First-principles data

formula & symmetry & system & method & remark & surface energy [J/m2] \\
\hline
Ag$_2$PdO$_3$ & Cm & (010) slab & DFT (r2SCAN) & may be polar & 0.75 \\